1. HgBrI (P-4m2), Cu substituting for Hg (next to 4 Br), 1 in 8: PBE+D3(BJ) lattice constant a 4.261 Å, lattice constant c 11.69 Å, mean distance from the doped site to its 4 nearest neighbours 2.437 Å, change in volume per atom -3.370 %
2. MgAl, (11-20)-oriented film, around 9 Å thick, {110} surface in the parent cubic setting: PBE lattice constant a 5.137 Å, lattice constant b 5.300 Å, mean distance to the nearest neighbour 2.883 Å, height between the outermost atoms 7.678 Å
3. CaCdSbI (Pmm2): PBE lattice constant a 4.975 Å, lattice constant b 5.366 Å, lattice constant c 6.737 Å, density 3.704 g/cm³, mean distance to the nearest neighbour 2.924 Å, mean distance from Sb to its 4 nearest neighbours 2.918 Å
4. sillimanite (Al2SiO5) (Pnma), Y_{Al} center (6-fold site), sublattice concentration 1/8: r2SCAN lattice constant a 7.847 Å, lattice constant b 5.906 Å, lattice constant c 7.638 Å, mean distance from the doped site to its 6 nearest neighbours 2.181 Å, change in volume per atom 6.700 %
5. MnFeAuAl (F-43m), Cu substituting for Au, 1 in 8: PBEsol lattice constant a 5.963 Å, mean distance from the doped site to its 8 nearest neighbours 2.500 Å, change in volume per atom -1.467 %
6. AuAg3Cu8Sn4 (Cm): PBE lattice constant a 11.60 Å, lattice constant b 8.903 Å, lattice constant c 5.818 Å
7. Ge3Si3N8 (C2), Nb substituting for Ge (site 1 of 2), 1 in 6: r2SCAN lattice constant a 9.413 Å, lattice constant b 6.699 Å, lattice constant c 6.611 Å, mean distance from the doped site to its 4 nearest neighbours 1.998 Å, change in volume per atom 2.601 %
8. A15 Mo3Pt (Pm-3n), Au substituting for Pt, 12.5% Au: PBEsol lattice constant a 4.962 Å, mean distance from the doped site to its 12 nearest neighbours 2.789 Å, change in volume per atom 0.273 %
9. B2Te5 (I4/m), Si_{B} center, sublattice concentration 1/8: PBE lattice constant a 7.999 Å, lattice constant c 6.231 Å, mean distance from the doped site to its 4 nearest neighbours 2.562 Å, change in volume per atom 1.375 %
10. 1T-TiS2: r2SCAN+D3(BJ) lattice constant a 3.403 Å, lattice constant c 5.697 Å [measured: a = 3.4, c = 5.7 Å (1T)]
11. GaAlO3 (R3c), Hg_{Ga} center, sublattice concentration 1/8: PBEsol lattice constant a 4.939 Å, lattice constant c 13.27 Å, mean distance from the doped site to its 6 nearest neighbours 2.243 Å, change in volume per atom 2.555 %
12. thortveitite-type Y2Si2O7, Al_{Si} center, doped with 16.7% aluminum: PBEsol lattice constant a 6.807 Å, lattice constant b 9.077 Å, lattice constant c 4.805 Å, mean distance from the doped site to its 4 nearest neighbours 1.761 Å, change in volume per atom 1.605 %